Simulation summary

Si$_{3}$Ge in the P-4m2 structure with 3.12% substitution of Ge by In (3.8×10²⁰ cm⁻³), non-SOC calculation, ordered alloy host at its undoped r2SCAN lattice constants, periodic neutral impurity array
functional: r2SCAN
remark: not checked against measurements
Fermi level below the valence band edge: 0.179 eV
Fermi level below the conduction band edge: 0.633 eV

O_i near the a-HfO$_{2}$/a-In$_{3}$GaZn$_{2}$O$_{8}$ interface, d = 5.1 Å from interface 1 into a-HfO$_{2}$, first shell: 2 Hf / 1 O (charge 0), 3 Hf (charge -2)
functional: r2SCAN
remark: one site in one model; a metastable level in HSE06; includes a wider rearrangement of the stack; the same calculation in HSE06 missed its lab check
transition level above valence band of amorphous In3GaZn2O8 (0/-1): 0.19 eV
transition level above valence band of amorphous In3GaZn2O8 (-1/-2): 0.27 eV

β-gallia, Ca-Fe pair (Ca$_{Ga}$–Fe$_{Ga}$), lowest formation energy configuration for each q
functional: DD-r2SCAN
remark: the supercell may bias an open shell's anisotropy; not checked against measurements
lowest principal value of the elastic dipole (positive if it expands the crystal) (charge -1, Fermi level at the valence band top): 15.6 eV
middle principal value of the elastic dipole (positive if it expands the crystal) (charge -1, Fermi level at the valence band top): 17.6 eV
highest principal value of the elastic dipole (positive if it expands the crystal) (charge -1, Fermi level at the valence band top): 20.7 eV

hexagonal gallium(III) nitride, S-Sc pair (S$_{N}$–Sc$_{Ga}$), charge +1, atom: Ga with 3 N at 1.91 to 1.92 Å and 1 S at 2.25 Å, 2.3 Å from the defect
functional: HSE06 ΔSCF on r2SCAN geometries
remark: such values missed their lab check, which had only other elements
core-level Ga 2p binding-energy shift (relative to the perfect crystal): 0.68 eV